First-principles data

| compound | space group | case | method | remark | ²⁹Si HFC A_xx (principal value of smallest magnitude) [MHz] | ²⁹Si hyperfine parameter A_2 (principal values ordered by magnitude) [MHz] | largest-magnitude principal component of A(²⁹Si) [MHz] |
|---|---|---|---|---|---|---|---|
| diamond cubic Si | Fd-3m | interstitial Zr, charge +1, spin 3/2, about Td symmetry, nucleus: Si with 4 Si at 2.32 to 2.47 Å and 1 Zr at 2.53 Å, 2.53 Å from the atom with the most spin, mean of 4 alike | HSE | the isotropic part lacks core polarization | -1.11 | -1.11 | -3.64 |